tetragonal Ag4CuAuN2Te8 in #81 by LDA (remark: doubtful: the cell and its end members may not have kept one structure) → ΔE_mix vs. P-421m Ag2CuNTe4 and P-421m Ag2AuNTe4 0.567 meV atom⁻¹